Computed values

DFT (LDA) predicts that Hf substituting for Zr in BaSrZrTiO6 (P42/m) (1 in 4) (remark: doubtful: it includes the strain energy of another functional's geometry) has a substitution energy of -0.41 eV.